the gas-phase dissociation Ti(OMe)4 → Ti(OMe)3 + OCH3 was studied in PBE0-D3(BJ)//ωB97X-D3(BJ) (remark: not checked against measurements), where its BDE(0 K) equals 3.81 eV.
aqueous [Cu(C6H4O2)(OH)(H2O)]⁻ (square planar, doublet, ligand bound by 2 phenolic O; ligand, in any protonation state: catecholate) was studied in B3LYP-D4/C-PCM with no outer waters, where its length of the O–H bond to the most positive H atom equals 0.971 Å, its zero-point energy equals 323.7 kJ mol⁻¹ and its coordination number of the Cu center equals 4.
Within ωB97M-V//ωB97X-D3(BJ), cleavage of free TaCl₄Br⁺ into TaCl₄ and Br with the charge retained on the Br fragment (remark: not checked against measurements) is found to have an energy change on dissociation at 0 K of 4.67 eV.
Within CCSD(T)//ωB97X-D3(BJ), gaseous AlH(vinyl) (name: hydrido(vinyl)aluminium) (remark: not checked against measurements) is found to have an ionisation energy (vertical) of 7.44 eV, an ionization energy (adiabatic) of 6.65 eV, an EA_v of 0.73 eV, an adiabatic EA of 1.13 eV and a vertical detachment energy of the anion of 1.44 eV.